DFT results

According to GGA-PBEsol, NiSnSb2 in P3m1 has a reflectance at 589 nm of 54.09 %, a refractive index at 589 nm of 2.583, an extinction coefficient at 589 nm of 3.110, a refractive index at 193 nm of 0.883 and an extinction coefficient at 193 nm of 1.919.
According to mBEEF, PdPtIn3Ga in Pma2 (2 + 2 superlattice) (remark: doubtful) has a density of states within about 0.4 eV of the Fermi level of 0.365 states/eV per atom.
At the MS1 level, Ti2As in I4/mmm shows a density of states within about 0.4 eV of the Fermi level of 0.674 states/eV per atom.
At the GGA-PBEsol level, rhombohedral CuScO2 shows a median energy of the optical transitions of 5.229 eV.
At the WC level, AgInSe2 in R-3m shows an elastic constant C11 of 113.4 GPa, an elastic constant C12 of 52.27 GPa, an elastic constant C13 of 59.98 GPa and an elastic constant C33 of 98.01 GPa.
According to r2SCAN meta-GGA, CrFeCoRu in I-4m2 (3 + 3 superlattice) (remark: doubtful) has a formation energy of 0.12 eV/atom.
At the TASK level, SnPbO2 in Pmn21 (2 + 2 superlattice) shows a mean electron effective mass of 0.42 m_e.
According to r2SCAN meta-GGA, TaPd5 in C2/m has a volume of 15.1 Å³/atom.
At the PBEsol+D3 level, ordered Mg0.75Zn0.25S in P-43m shows a volume of 21.2 Å³/atom.
According to GGA-PBEsol, MgAl2Se4 in I-4 has a hole mass (harmonic mean over directions) of 0.994 m_e, a shear modulus (Hill average) of 18.85 GPa, a Young's modulus (Hill average) of 48.12 GPa, an elastic constant C11 of 51.89 GPa, an elastic constant C12 of 22.65 GPa and an elastic constant C13 of 31.19 GPa.
At the DFT-LDA level, CaFeRuNi3 in P6/mmm (1 + 1 superlattice) shows a density of states within about 0.4 eV of the Fermi level of 1.240 states/eV per atom, a spin polarisation near the Fermi level of -37.90 % and a largest spin moment on one atom of 2.665 μB.
According to SevenNet-0 (machine-learned potential), Sc4RuCu2Ga in R-3m has a volume of 17.6 Å³/atom.
At the HLE17 level, ordered Ba0.5Sr0.5NiZnGe2 in C222 shows a density of states within about 0.4 eV of the Fermi level of 0.453 states/eV per atom.
According to TM, TiCo2Al2 in R3m has a density of states within about 0.4 eV of the Fermi level of 0.928 states/eV per atom, a spin polarisation near the Fermi level of -20.43 % and a largest spin moment on one atom of 0.833 μB.
At the MACE-MPA-0 (machine-learned potential) level, TaNbNi3 in P21/m (2 + 2 superlattice) shows a bulk modulus of 171 GPa.
According to DFT-LDA, PdPtSi in P63mc has a density of states within about 0.4 eV of the Fermi level of 0.300 states/eV per atom.